DFT results

compound, space group, method, result
Sc2ZrSnB, P4/mmm, r²SCAN, per-atom electron population of the occupied Sc(3d) states 1.8; band center ε_3d − E_F of occupied Sc states -1.92 eV; per-atom electron population of the occupied Zr(4d) states 3.0; band center ε_4d − E_F of occupied Zr states -2.13 eV; per-atom electron population of the occupied Sn(5s) states 1.4; band center ε_5s − E_F of occupied Sn states -7.76 eV
Cs2MnVS4, Fddd, r2SCAN+rVV10, per-atom electron population of the occupied S(3p) states 4.9; centroid of the occupied S 3p PDOS (E_VBM = 0) -3.08 eV
Ni-Ga-Al compound Ni6GaAl5, Cmmm, r²SCAN, per-atom electron population of the occupied Ni(3d) states 9.0; band center ε_3d − E_F of occupied Ni states -2.37 eV; per-atom electron population of the occupied Ga(4s) states 1.1; band center ε_4s − E_F of occupied Ga states -8.01 eV; per-atom electron population of the occupied Ga(4p) states 2.5; band center ε_4p − E_F of occupied Ga states -4.65 eV
Ga-Al-Sn compound Ga2Al2Sn, P4/mbm, r²SCAN, per-atom electron population of the occupied Ga(4s) states 1.2; band center ε_4s − E_F of occupied Ga states -5.91 eV; per-atom electron population of the occupied Ga(4p) states 2.1; band center ε_4p − E_F of occupied Ga states -4.10 eV; per-atom electron population of the occupied Al(3p) states 1.8; band center ε_3p − E_F of occupied Al states -4.80 eV
C14H8N2O8, Aea2, r2SCAN+rVV10, per-atom electron population of the occupied N(2p) states 3.6; centroid of the occupied N 2p PDOS (E_VBM = 0) -3.15 eV
La2Ni3Si6 (lanthanum nickel silicide), Cmmm, r²SCAN, per-atom electron population of the occupied La(5d) states 2.4; band center ε_5d − E_F of occupied La states -2.91 eV; per-atom electron population of the occupied La(4f) states 0.2; band center ε_4f − E_F of occupied La states -1.99 eV; per-atom electron population of the occupied Ni(3d) states 8.9; band center ε_3d − E_F of occupied Ni states -2.52 eV
NiCo(PO4)2, P21/m, r2SCAN+U, per-atom electron population of the occupied O(2p) states 5.0; centroid of the occupied O 2p PDOS (E_VBM = 0) -3.06 eV
CaPbHgO4 (calcium lead mercury oxide), P2/m, r²SCAN, per-atom electron population of the occupied O(2p) states 5.1; centroid of the occupied O 2p PDOS (E_VBM = 0) -1.89 eV